Formula	Symmetry	Method	Bulk modulus [GPa]
Ge<sub>7</sub>Si<sub>3</sub>	#160	Tersoff (force field)	82
La<sub>2</sub>Co<sub>5</sub>PtAl<sub>4</sub>	#65	PET-OMat-S (machine-learned potential)	121
ScZn2	P6/mmm	r2SCAN meta-GGA	86
AgNiP	#216	DFT (PBEsol)	141
MgY2Al	Fm-3m	DFT-LDA	62
AgCd<sub>2</sub>Ga	#160	DFT (PBEsol)	73
LuScCF<sub>2</sub>	#12	rVV10	61
Pt<sub>2</sub>In<sub>2</sub>B	#71	PET-MAD-S 1.6 (machine-learned potential)	148
Ga2TeS	P63mc	MACE-MPA-0+D3(BJ) (machine-learned potential)	30
BeCdZn2Te4	P-4m2	PET-OMat-S (machine-learned potential)	43
Ga3PAsSb	Cm	SevenNet-0 (machine-learned potential)	52
CdIn<sub>2</sub>Se<sub>2</sub>Te<sub>2</sub>	#5	PET-MAD-S 1.6 (machine-learned potential)	27